Computed values

According to DFT (r2SCAN), Ba3Pt7Sn2 [R-3m] has an imaginary part of the interband dielectric function at 0.5 eV of 54, an imaginary part of the interband dielectric function at 0.75 eV of 47, an imaginary part of the interband dielectric function at 1 eV of 40, an imaginary part of the interband dielectric function at 1.25 eV of 33, an imaginary part of the interband dielectric function at 1.5 eV of 26 and an imaginary part of the interband dielectric function at 2 eV of 16.
According to DFT (r2SCAN), Ca3Pt8Sb [R3m] has an imaginary part of the interband dielectric function at 0.5 eV of 89, an imaginary part of the interband dielectric function at 0.75 eV of 69, an imaginary part of the interband dielectric function at 1 eV of 38, an imaginary part of the interband dielectric function at 1.25 eV of 24, an imaginary part of the interband dielectric function at 1.5 eV of 22 and an imaginary part of the interband dielectric function at 2 eV of 21.
According to DFT (r2SCAN), TaMnGaC [P63mc] has an imaginary part of the interband dielectric function at 3 eV of 16 and an imaginary part of the interband dielectric function at 5 eV of 14.
According to DFT (r2SCAN), YTiP2 [R-3m] has an imaginary part of the interband dielectric function at 0.5 eV of 35, an imaginary part of the interband dielectric function at 0.75 eV of 14, an imaginary part of the interband dielectric function at 1 eV of 12, an imaginary part of the interband dielectric function at 1.25 eV of 11, an imaginary part of the interband dielectric function at 1.5 eV of 11 and an imaginary part of the interband dielectric function at 2 eV of 12.
At the DFT (r2SCAN) level, YNi2Si2 [I4/mmm] shows an imaginary part of the interband dielectric function at 0.5 eV of 51, an imaginary part of the interband dielectric function at 0.75 eV of 41, an imaginary part of the interband dielectric function at 1 eV of 23, an imaginary part of the interband dielectric function at 1.25 eV of 15, an imaginary part of the interband dielectric function at 1.5 eV of 13 and an imaginary part of the interband dielectric function at 2 eV of 9.3.
According to DFT (r2SCAN), Ti6O2N [Pnnm] has an imaginary part of the interband dielectric function at 3 eV of 15 and an imaginary part of the interband dielectric function at 5 eV of 6.8.
According to r2SCAN+rVV10, In2Nb3Se4S2 [P-6m2] has an imaginary part of the interband dielectric function at 3 eV of 13 and an imaginary part of the interband dielectric function at 5 eV of 11.
At the DFT (r2SCAN) level, HfIr2Au [P4/mmm] shows an imaginary part of the interband dielectric function at 3 eV of 31 and an imaginary part of the interband dielectric function at 5 eV of 12.